{"formula": "Mg-Au-Ga compound Mg6AuGa", "sg": "I4/mmm, tetragonal", "case": "(100)-oriented surface, 12.3 Å film", "xc": "OFR2", "computed Eg [eV]": 0.0}
{"formula": "potassium uranium oxide (K2UO4)", "sg": "I4/mmm, tetragonal", "case": "(001)-oriented surface, 13.2 Å film", "xc": "PBEsol", "computed Eg [eV]": 2.0}
{"formula": "Ni-Au-Sn compound Ni2AuSn4", "sg": "R-3m, rhombohedral", "case": "(11-20)-oriented surface, 4.2 Å film", "xc": "PBEsol", "computed Eg [eV]": 0.0}
{"formula": "Ti-Mo-Co compound Ti3MoCo2", "sg": "P4/mmm, tetragonal", "case": "(101)-oriented surface, 5.7 Å film", "xc": "HSE06", "computed Eg [eV]": 0.0}
{"formula": "MgLaNO", "sg": "Pmc21, orthorhombic", "xc": "B1WC", "computed Eg [eV]": 2.0}
{"formula": "cesium sodium tantalum sulfide (CsNa2TaS4)", "sg": "I-42m, tetragonal", "case": "(100)-oriented surface, 10.8 Å film", "xc": "HSE06", "computed Eg [eV]": 3.4}
{"formula": "strontium antimonide (SrSb2)", "sg": "P21/m, monoclinic", "case": "(010)-oriented surface, 8.7 Å film", "xc": "r²SCAN", "computed Eg [eV]": 0.0}
{"formula": "Ba-Hf-Au-Ga compound BaHfAu2Ga2", "sg": "P-6m2, hexagonal", "xc": "PBEsol", "computed Eg [eV]": 0.0}
{"formula": "Ag-Al compound AgAl3", "sg": "P4/nmm, tetragonal", "case": "(100)-oriented surface, 7.2 Å film", "xc": "r²SCAN", "computed Eg [eV]": 0.0}
{"formula": "scandium tantalum niobium carbide (Sc3Ta2NbC6)", "case": "film with its surfaces parallel to the (010) planes, about 14 Å thick ({11-20} on the underlying hexagonal axes), with Zr for the outermost Sc", "xc": "HSE06", "computed Eg [eV]": 0.0}
{"formula": "Ag-Cu-Al compound Ag4Cu3Al", "sg": "R3m, rhombohedral", "xc": "HSE06", "computed Eg [eV]": 0.0}
{"formula": "Ga4AlP4As", "sg": "I-4m2", "xc": "HSE12", "computed Eg [eV]": 2.4}
{"formula": "Pd4Cu3Sn2", "sg": "C2/m", "xc": "r2SCAN+rVV10", "computed Eg [eV]": 0.0}
{"formula": "indium aluminum arsenide (InAl3As4)", "sg": "P3m1, trigonal", "case": "(11-20)-oriented surface, 10.2 Å film", "xc": "PBEsol", "computed Eg [eV]": 1.3}
{"formula": "Mg2Cd2S3Te(11-20) slab", "sg": "P3m1, trigonal", "case": "6.3 Å film", "xc": "sX-LDA", "computed Eg [eV]": 2.4}
{"formula": "Zn-In-Al compound Zn2InAl2", "sg": "I4/mmm, tetragonal", "case": "(100)-oriented surface, 7.9 Å film", "xc": "HSE06", "computed Eg [eV]": 0.0}